Relaxed structures from a DFT study of Be on Si's site at the 30° Shockley partial in Si (Fd-3m)

They can include metastable forms and reference structures, such as a clean host or a free molecule. Learned potentials proposed many of the starting structures, and made any amorphous part.

The defect in the dipole's cell (BeSi575), relaxed in r2SCAN:
576
Lattice="20.5541 -18.8822 0.9265 19.5229 18.8822 -0.7957 0 0 15.3992" pbc="T T T"
Si 11.993 9.027 -0.317
Si 27.579 9.824 -0.257
Si 25.377 9.014 -0.171
Si 14.233 9.809 -0.2
Si 14.257 12.177 -0.18
Si 16.56 3.533 -0.078
Si 16.507 5.889 -0.146
Si 23.198 5.88 -0.106
Si 18.734 6.667 -0.115
Si 25.413 6.663 -0.149
Si 18.712 9.024 -0.133
Si 20.937 9.805 -0.127
Si 20.942 12.162 -0.102
Si 23.161 12.948 -0.128
Si 16.499 12.952 -0.115
Si 23.193 15.305 -0.064
Si 21.056 2.742 -0.022
Si 23.28 3.53 -0.034
Si 16.554 15.312 -0.043
Si 18.797 16.106 -0.018
Si 12.382 -0.407 0.141
Si 18.925 -0.393 0.087
Si 14.556 0.392 0.07
Si 21.134 0.388 0.071
Si 12.425 -2.774 0.264
Si 25.765 -2.747 0.257
Si 28.088 -6.664 0.404
Si 10.291 -6.029 0.433
Si 10.285 -3.721 0.434
Si 30.329 -3.449 0.447
Si 30.323 -5.839 0.505
Si 8.053 -6.726 0.558
Si 5.877 -2.772 0.671
Si 32.598 -2.717 0.824
Si 5.948 -0.391 0.847
Si 3.782 0.409 0.937
Si 39.542 -0.407 1.062
Si 37.349 0.397 1.113
Si 4.054 2.764 1.157
Si 6.325 3.53 1.24
Si 32.807 -0.377 1.275
Si 6.372 5.893 1.317
Si 33.073 3.599 1.386
Si 33.124 5.939 1.478
Si 8.623 6.646 1.518
Si 28.751 6.71 1.648
Si 28.703 9.046 1.637
Si 10.875 9.838 1.58
Si 9.185 -0.621 1.716
Si 10.95 2.695 1.68
Si 30.857 2.927 1.707
Si 13.139 5.88 1.683
Si 15.359 9.03 1.739
Si 13.176 3.517 1.764
Si 19.855 5.882 1.819
Si 26.553 5.889 1.768
Si 15.371 6.668 1.763
Si 22.074 6.662 1.813
Si 22.047 9.016 1.795
Si 17.592 9.809 1.788
Si 24.263 9.797 1.759
Si 24.259 12.146 1.779
Si 17.607 12.169 1.814
Si 19.837 12.952 1.831
Si 17.693 2.746 1.869
Si 24.433 2.746 1.898
Si 19.915 3.527 1.88
Si 26.675 3.54 1.866
Si 19.884 15.31 1.901
Si 22.11 16.106 1.884
Si 15.603 -0.395 2.043
Si 22.29 -0.394 1.986
Si 28.844 -0.378 1.954
Si 11.246 0.37 2.037
Si 17.811 0.394 2.008
Si 24.503 0.391 1.953
Si 17.941 -16.115 2.082
Si 20.171 -15.32 2.068
Si 20.23 -12.963 2.143
Si 20.186 -3.53 2.114
Si 15.73 -2.748 2.127
Si 22.406 -2.75 2.121
Si 15.81 -12.155 2.19
Si 22.462 -12.18 2.162
Si 15.82 -9.805 2.223
Si 22.482 -9.82 2.193
Si 18.036 -9.022 2.185
Si 24.716 -9.043 2.242
Si 18.017 -6.668 2.176
Si 24.709 -6.681 2.222
Si 13.574 -5.898 2.239
Si 20.236 -5.887 2.168
Si 13.531 -3.546 2.19
Si 26.907 -3.531 2.223
Si 30.892 0.646 2.243
Si 11.392 -9.053 2.343
Si 26.94 -5.894 2.302
Si 9.17 -2.881 2.326
Si 29.13 -2.705 2.304
Si 29.199 -9.854 2.402
Si 11.379 -6.718 2.368
Si 31.449 -6.662 2.464
Si 6.946 -5.955 2.502
Si 6.962 -3.616 2.546
Si 33.696 -5.904 2.662
Si 33.738 -3.538 2.735
Si 7.253 0.367 2.695
Si 36.006 -2.773 2.814
Si 2.711 -0.406 2.856
Si 0.518 0.398 2.906
Si 36.275 -0.417 3.031
Si 34.107 0.385 3.121
Si 7.473 2.707 3.149
Si 34.149 2.766 3.276
Be 29.781 3.778 3.401
Si 32 6.737 3.402
Si 9.746 3.433 3.536
Si 9.752 5.824 3.477
Si 11.993 9.028 3.534
Si 29.817 5.909 3.575
Si 11.989 6.648 3.58
Si 27.593 9.81 3.586
Si 14.324 2.738 3.731
Si 16.501 5.885 3.704
Si 23.201 5.882 3.735
Si 18.729 6.665 3.734
Si 25.415 6.667 3.687
Si 18.711 9.023 3.715
Si 25.381 9.019 3.672
Si 14.232 9.813 3.652
Si 20.936 9.806 3.721
Si 14.251 12.183 3.674
Si 20.947 12.164 3.745
Si 23.17 12.95 3.719
Si 16.493 12.955 3.741
Si 21.05 2.743 3.811
Si 27.813 2.742 3.827
Si 16.552 3.527 3.772
Si 23.268 3.527 3.792
Si 16.542 15.316 3.816
Si 23.215 15.308 3.78
Si 18.782 16.106 3.838
Si 18.966 -0.391 3.924
Si 25.533 -0.41 3.924
Si 21.174 0.39 3.906
Si 27.708 0.389 3.859
Si 21.26 -16.116 3.986
Si 16.845 -15.313 4.025
Si 23.506 -15.322 4.015
Si 19.064 -2.745 4.028
Si 12.229 -0.425 4.047
Si 14.443 0.389 3.95
Si 16.902 -12.958 4.098
Si 23.568 -12.964 4.09
Si 19.125 -12.172 4.075
Si 19.139 -9.815 4.108
Si 21.364 -9.034 4.114
Si 21.349 -6.677 4.102
Si 16.907 -5.884 4.102
Si 23.576 -5.901 4.132
Si 16.855 -3.532 4.052
Si 23.529 -3.544 4.069
Si 12.417 -2.771 4.122
Si 25.751 -2.755 4.112
Si 25.812 -12.19 4.158
Si 12.514 -9.822 4.237
Si 25.84 -9.823 4.181
Si 14.714 -9.016 4.155
Si 14.698 -6.67 4.152
Si 28.082 -9.044 4.3
Si 28.091 -6.665 4.253
Si 10.247 -5.91 4.291
Si 10.226 -3.55 4.299
Si 30.34 -3.458 4.29
Si 8.05 -6.726 4.408
Si 30.329 -5.845 4.351
Si 5.918 -2.791 4.513
Si 6.128 -0.429 4.634
Si 32.619 -2.727 4.655
Si 3.919 0.391 4.741
Si 30.903 0.622 4.705
Si 32.963 -0.393 5.019
Si 39.482 -0.406 4.951
Si 37.287 0.397 5.012
Si 4.074 2.755 4.996
Si 6.34 3.519 5.074
Si 32.994 3.622 5.166
Si 6.381 5.887 5.158
Si 30.742 2.886 5.272
Si 33.112 5.953 5.301
Si 8.629 6.644 5.363
Si 10.874 9.839 5.431
Si 10.924 2.682 5.545
Si 13.13 5.869 5.536
Si 28.721 6.724 5.482
Si 28.691 9.055 5.51
Si 13.162 3.502 5.619
Si 26.527 5.891 5.608
Si 15.365 6.66 5.613
Si 15.358 9.024 5.587
Si 22.045 9.015 5.641
Si 17.593 9.804 5.636
Si 24.262 9.794 5.604
Si 24.254 12.144 5.632
Si 28.991 -0.383 5.705
Si 17.696 2.747 5.714
Si 24.366 2.74 5.729
Si 19.916 3.528 5.722
Si 26.575 3.534 5.652
Si 19.855 5.882 5.665
Si 22.074 6.661 5.655
Si 17.611 12.164 5.66
Si 19.842 12.951 5.677
Si 19.892 15.31 5.742
Si 22.12 16.107 5.723
Si 15.637 -0.397 5.848
Si 17.835 0.395 5.828
Si 24.456 0.387 5.843
Si 17.924 -16.115 5.934
Si 20.159 -15.318 5.922
Si 22.256 -0.403 5.863
Si 20.223 -12.961 5.994
Si 15.806 -12.155 6.033
Si 22.456 -12.175 6.014
Si 22.481 -9.816 6.043
Si 18.032 -9.025 6.038
Si 18.012 -6.671 6.03
Si 20.231 -5.891 6.021
Si 13.536 -3.551 6.04
Si 20.178 -3.536 5.967
Si 15.735 -2.75 5.969
Si 22.396 -2.756 5.975
Si 11.091 0.351 5.988
Si 15.814 -9.805 6.071
Si 24.716 -9.038 6.094
Si 24.712 -6.676 6.072
Si 13.577 -5.903 6.082
Si 26.947 -5.888 6.15
Si 26.918 -3.522 6.071
Si 29.155 -2.707 6.145
Si 11.388 -9.063 6.167
Si 11.381 -6.727 6.17
Si 29.2 -9.856 6.251
Si 31.444 -6.66 6.318
Si 9.144 -2.87 6.305
Si 6.94 -5.958 6.355
Si 6.944 -3.621 6.425
Si 33.688 -5.897 6.518
Si 33.725 -3.527 6.598
Si 7.089 0.395 6.649
Si 35.985 -2.762 6.674
Si 2.772 -0.405 6.653
Si 0.577 0.398 6.714
Si 36.135 -0.394 6.922
Si 9.141 -0.618 6.96
Si 33.92 0.425 7.027
Si 7.445 2.725 7.019
Si 34.065 2.791 7.102
Si 9.746 5.829 7.331
Si 32.018 6.716 7.259
Si 9.732 3.442 7.392
Si 29.833 3.546 7.352
Si 29.817 5.909 7.384
Si 11.986 6.648 7.431
Si 11.994 9.028 7.383
Si 27.572 9.829 7.435
Si 25.396 6.665 7.529
Si 25.37 9.016 7.522
Si 14.234 9.81 7.499
Si 14.257 12.178 7.518
Si 27.854 0.413 7.64
Si 14.338 2.738 7.577
Si 27.65 2.76 7.597
Si 16.56 3.533 7.62
Si 23.241 3.528 7.642
Si 16.507 5.889 7.553
Si 23.185 5.881 7.585
Si 18.734 6.667 7.583
Si 18.712 9.024 7.566
Si 20.937 9.805 7.571
Si 20.942 12.162 7.597
Si 23.162 12.948 7.57
Si 16.5 12.953 7.583
Si 23.193 15.305 7.635
Si 25.641 -0.401 7.743
Si 21.031 2.74 7.663
Si 16.555 15.314 7.654
Si 18.797 16.107 7.681
Si 21.272 -16.115 7.825
Si 12.382 -0.408 7.84
Si 18.921 -0.397 7.785
Si 14.555 0.391 7.769
Si 21.128 0.386 7.768
Si 16.795 -15.313 7.853
Si 23.516 -15.324 7.853
Si 16.889 -12.958 7.948
Si 23.573 -12.965 7.933
Si 19.117 -12.175 7.925
Si 16.843 -3.535 7.904
Si 23.534 -3.539 7.917
Si 19.052 -2.75 7.88
Si 25.818 -12.196 8.002
Si 19.138 -9.817 7.958
Si 25.841 -9.827 8.029
Si 14.703 -9.031 8.008
Si 21.364 -9.034 7.965
Si 14.682 -6.681 8.005
Si 21.353 -6.676 7.951
Si 16.893 -5.889 7.954
Si 23.58 -5.897 7.981
Si 12.424 -2.775 7.964
Si 25.76 -2.751 7.958
Si 12.49 -9.819 8.088
Si 28.081 -9.046 8.149
Si 28.087 -6.666 8.105
Si 10.29 -6.031 8.133
Si 10.285 -3.723 8.135
Si 30.327 -3.454 8.15
Si 30.323 -5.844 8.207
Si 8.049 -6.723 8.258
Si 5.877 -2.772 8.37
Si 32.595 -2.72 8.526
Si 5.949 -0.391 8.546
Si 3.782 0.409 8.636
Si 39.54 -0.406 8.759
Si 37.346 0.397 8.807
Si 4.054 2.764 8.854
Si 6.326 3.529 8.939
Si 32.811 -0.377 8.971
Si 6.372 5.893 9.016
Si 33.093 3.611 9.101
Si 33.123 5.95 9.167
Si 8.624 6.645 9.217
Si 30.889 2.869 9.333
Si 28.703 6.72 9.312
Si 28.688 9.057 9.333
Si 10.875 9.836 9.281
Si 9.185 -0.621 9.416
Si 10.953 2.696 9.381
Si 13.14 5.88 9.383
Si 15.36 9.03 9.438
Si 13.18 3.517 9.465
Si 26.547 3.543 9.521
Si 19.852 5.881 9.519
Si 26.51 5.896 9.451
Si 15.373 6.668 9.463
Si 22.071 6.663 9.511
Si 22.045 9.016 9.494
Si 17.594 9.809 9.487
Si 24.261 9.797 9.456
Si 24.257 12.147 9.479
Si 17.608 12.169 9.512
Si 19.838 12.952 9.53
Si 28.825 -0.387 9.65
Si 24.484 0.387 9.649
Si 17.69 2.745 9.569
Si 24.352 2.742 9.573
Si 19.909 3.527 9.579
Si 19.885 15.31 9.599
Si 22.11 16.106 9.583
Si 15.602 -0.397 9.743
Si 22.279 -0.402 9.684
Si 11.247 0.37 9.737
Si 17.809 0.393 9.707
Si 17.919 -16.114 9.759
Si 20.156 -15.319 9.752
Si 20.227 -12.963 9.839
Si 20.18 -3.536 9.814
Si 15.728 -2.751 9.827
Si 22.398 -2.755 9.821
Si 15.812 -12.156 9.893
Si 22.46 -12.18 9.859
Si 15.818 -9.806 9.922
Si 22.481 -9.821 9.892
Si 18.034 -9.025 9.886
Si 24.715 -9.043 9.942
Si 18.015 -6.672 9.876
Si 24.707 -6.681 9.922
Si 13.571 -5.903 9.939
Si 20.232 -5.89 9.868
Si 13.529 -3.549 9.89
Si 26.902 -3.532 9.924
Si 11.388 -9.063 10.043
Si 26.939 -5.895 10.003
Si 9.17 -2.881 10.027
Si 29.126 -2.712 10.006
Si 30.884 0.612 9.957
Si 29.199 -9.855 10.102
Si 11.376 -6.725 10.069
Si 31.45 -6.664 10.165
Si 6.944 -5.953 10.202
Si 6.961 -3.615 10.247
Si 33.698 -5.907 10.36
Si 33.742 -3.542 10.435
Si 7.252 0.366 10.395
Si 36.009 -2.775 10.513
Si 2.709 -0.406 10.554
Si 0.517 0.398 10.603
Si 36.281 -0.419 10.728
Si 34.114 0.381 10.82
Si 7.472 2.707 10.848
Si 34.186 2.762 10.978
Si 32.027 6.718 11.116
Si 9.746 3.433 11.235
Si 29.791 3.718 11.227
Si 9.752 5.824 11.177
Si 29.788 6.027 11.249
Si 11.994 9.027 11.234
Si 11.989 6.647 11.28
Si 27.587 9.813 11.288
Si 14.327 2.738 11.433
Si 27.658 2.767 11.441
Si 16.503 5.885 11.406
Si 23.193 5.881 11.436
Si 18.731 6.665 11.436
Si 25.403 6.673 11.386
Si 18.712 9.023 11.416
Si 25.374 9.023 11.374
Si 14.233 9.812 11.351
Si 20.937 9.805 11.422
Si 14.253 12.181 11.374
Si 20.947 12.164 11.445
Si 23.17 12.948 11.42
Si 16.495 12.953 11.44
Si 21.037 2.741 11.515
Si 16.557 3.527 11.476
Si 23.245 3.528 11.497
Si 16.545 15.314 11.515
Si 23.214 15.307 11.48
Si 18.785 16.105 11.537
Si 18.963 -0.394 11.623
Si 25.529 -0.402 11.623
Si 21.168 0.388 11.607
Si 27.702 0.398 11.551
Si 21.252 -16.115 11.675
Si 16.868 -15.313 11.72
Si 23.5 -15.322 11.708
Si 19.06 -2.748 11.728
Si 12.23 -0.425 11.747
Si 14.444 0.389 11.651
Si 16.91 -12.956 11.799
Si 23.567 -12.963 11.788
Si 19.129 -12.171 11.775
Si 19.142 -9.814 11.808
Si 21.366 -9.033 11.814
Si 21.35 -6.677 11.802
Si 16.904 -5.889 11.802
Si 23.576 -5.9 11.832
Si 16.851 -3.537 11.752
Si 23.527 -3.543 11.769
Si 12.417 -2.771 11.821
Si 25.748 -2.749 11.811
Si 25.812 -12.19 11.857
Si 12.508 -9.832 11.939
Si 25.84 -9.823 11.881
Si 14.712 -9.026 11.858
Si 14.693 -6.677 11.852
Si 28.082 -9.044 11.999
Si 28.091 -6.664 11.953
Si 10.247 -5.911 11.99
Si 10.226 -3.55 11.998
Si 30.344 -3.457 11.991
Si 8.048 -6.723 12.109
Si 30.33 -5.845 12.051
Si 5.916 -2.79 12.214
Si 6.126 -0.428 12.334
Si 32.627 -2.736 12.355
Si 3.917 0.391 12.44
Si 30.934 0.612 12.411
Si 39.484 -0.408 12.649
Si 32.983 -0.405 12.722
Si 37.29 0.395 12.713
Si 4.068 2.756 12.692
Si 6.336 3.519 12.772
Si 33.131 3.612 12.924
Si 6.38 5.886 12.857
Si 33.138 5.95 13.016
Si 30.933 2.866 13.053
Si 8.628 6.644 13.062
Si 10.874 9.839 13.13
Si 10.923 2.682 13.245
Si 13.13 5.869 13.236
Si 28.709 6.723 13.219
Si 28.692 9.059 13.209
Si 13.162 3.502 13.319
Si 26.514 5.897 13.312
Si 15.365 6.66 13.313
Si 15.358 9.024 13.287
Si 22.046 9.014 13.345
Si 17.593 9.804 13.336
Si 24.263 9.793 13.311
Si 24.254 12.143 13.335
Si 28.993 -0.359 13.402
Si 17.702 2.748 13.421
Si 24.364 2.744 13.432
Si 19.925 3.528 13.435
Si 26.562 3.545 13.373
Si 19.859 5.882 13.369
Si 22.079 6.661 13.363
Si 17.611 12.164 13.36
Si 19.842 12.95 13.377
Si 19.892 15.309 13.443
Si 22.12 16.106 13.424
Si 15.638 -0.396 13.549
Si 17.837 0.395 13.529
Si 24.453 0.389 13.545
Si 17.942 -16.117 13.635
Si 20.17 -15.318 13.619
Si 22.256 -0.402 13.562
Si 20.228 -12.961 13.694
Si 15.822 -12.152 13.738
Si 22.459 -12.174 13.714
Si 22.484 -9.815 13.743
Si 18.037 -9.023 13.738
Si 18.015 -6.67 13.73
Si 20.232 -5.89 13.721
Si 13.537 -3.551 13.739
Si 20.179 -3.535 13.666
Si 15.735 -2.75 13.669
Si 22.396 -2.755 13.675
Si 11.091 0.351 13.687
Si 15.822 -9.803 13.773
Si 24.718 -9.035 13.793
Si 24.715 -6.672 13.771
Si 13.578 -5.904 13.781
Si 26.95 -5.882 13.848
Si 26.921 -3.514 13.768
Si 29.157 -2.693 13.839
Si 11.391 -9.064 13.87
Si 11.381 -6.727 13.87
Si 29.2 -9.856 13.951
Si 31.445 -6.661 14.018
Si 9.143 -2.869 14.004
Si 6.939 -5.958 14.057
Si 6.943 -3.62 14.125
Si 33.69 -5.901 14.218
Si 33.728 -3.533 14.3
Si 7.088 0.395 14.348
Si 35.99 -2.766 14.373
Si 2.771 -0.405 14.353
Si 0.576 0.397 14.415
Si 36.144 -0.401 14.626
Si 9.14 -0.617 14.659
Si 33.937 0.42 14.737
Si 7.442 2.725 14.717
Si 34.15 2.783 14.842
Si 9.744 5.829 15.03
Si 32.032 6.718 14.965
Si 9.729 3.442 15.091
Si 29.895 3.534 15.072
Si 29.837 5.895 15.1
Si 11.985 6.648 15.13
Si 27.862 0.418 15.347
Si 14.337 2.739 15.277
Si 27.702 2.767 15.287
Si 25.65 -0.397 15.439
Si 21.274 -16.116 15.529
Si 16.85 -15.317 15.576
Si 23.517 -15.324 15.554
Si 23.574 -12.965 15.633
Si 19.124 -12.173 15.627
Si 16.846 -3.532 15.604
Si 23.538 -3.536 15.616
Si 19.055 -2.747 15.58
Si 16.902 -12.959 15.652
Si 25.818 -12.196 15.702
Si 19.143 -9.815 15.658
Si 25.842 -9.827 15.728
Si 14.708 -9.028 15.708
Si 21.368 -9.032 15.665
Si 14.685 -6.677 15.705
Si 21.356 -6.674 15.651
Si 16.896 -5.886 15.654
Si 23.583 -5.894 15.68
Si 12.496 -9.818 15.791
Si 28.082 -9.044 15.848
